First-principles data

According to DFT-PBEsol, randomly placed Zn atoms on Si sites in NiSi (Pnma) (12.0 per 100 lattice sites, or 24% of the Si sites) (remark: a cell changed shape, which a film might not allow) has a typical Zn–Zn NN distance of 3.01 angstrom, a typical distance d(Zn–Si) to the closest Si atom of 2.60 angstrom, a typical distance d(Zn–Ni) to the closest Ni atom of 2.37 angstrom, a typical Si–Si NN distance of 2.60 angstrom, a typical distance d(Si–Ni) to the closest Ni atom of 2.26 angstrom and a typical Ni–Ni NN distance of 2.61 angstrom.